First-principles data

Crystal & Symmetry & System & expt. & Theory & Remark & Formation energy from the elements [eV atom⁻¹] \\
\hline
ZrHfLaCsO$_{6}$ & Amm2 & 2/2 SL & - & DFT-PBE & - & -3.13 \\
Mo$_{2}$VTaTi$_{2}$ & Imm2 & 1/1 SL & - & PET-OMAD-S (machine-learned potential) & - & 0.11 \\
Ga$_{2}$Al$_{2}$P$_{3}$As & Amm2 & 1/1 SL & - & PET-OMat-S (machine-learned potential) & - & -0.49 \\
Li$_{2}$SeO$_{3}$ & Cc & - & Li2SeO3 (phase not stated): formation enthalpy = -1031.8 kJ/mol (298 K, solution calorimetry) & DFT-PBE & doubtful: it includes the strain energy of another functional's geometry & -1.50 \\
Cd$_{2}$Pb$_{2}$Se$_{2}$TeS & Pm & 1/1 SL & - & RPBE & doubtful: it includes the strain energy of another functional's geometry & -0.42 \\
AgNaCl$_{2}$ & P4/mmm & 1/1 SL & - & DFT-r2SCAN & doubtful: it includes the strain energy of another functional's geometry & -1.37 \\
Ti$_{4}$P$_{2}$IBr & P-6m2 & 1/1 SL & - & DFT-PBE & - & -0.75 \\
CrW$_{2}$NbAsP & Pm & 2/2 SL & - & DFT-r2SCAN & doubtful: it includes the strain energy of another functional's geometry & -0.12 \\